Computed values

When an O vacancy near the interface of SiO2 on Si0.5Ge0.5(001) strained to Si (0.4 Å into the amorphous SiO2 from interface 1, at a site bonded to 2 Si) is calculated with TASK (remark: one site in one model; shallow levels aren't counted), the stable charge across the gap of Si0.5Ge0.5 is 0.00 e.